Calculations on AlN with DFT-LDA yield an effective mass of electrons of 0.33 m_0.